Computed values

Crystal & Symmetry & Functional & Remark & Highest phonon wavenumber at q = 0 (without LO–TO splitting) [1/cm] \\
\hline
WMoS4 & P-6m2 & PBEsol+D3(BJ) & without LO-TO splitting & 477 \\